Calculated properties

Compound  System  Theory  Total hafnium spin population [electrons]  Total oxygen spin population [electrons]  Total ruthenium spin population [electrons]
monoclinic hafnium(IV) oxide  ruthenium interstitial (Ru_{i}), spin-1/2 center with charge +3 and approximate inversion symmetry (C_i)  r²SCAN on HSE06 geometries  0.00  0.24  0.76